Computed values

hydroxylated (101) face of α-cristobalite (SiO2) bearing 4.9 Q³ silanols per nm², etch step (*O)3ZrF + HF(g) + H2O(g) → (*O)2ZrF2···*OH + H2O(g) (HF adding across the Zr-O back bond, with H2O as the proton's relay; Zr in place of the reacting Si atom), simulation cell of 1.63 nm²
functional: rev-vdW-DF2//r2SCAN+rVV10
remark: not checked against measurements; a better way to the gas may need less
desorption energy of the gaseous product: 0.80 eV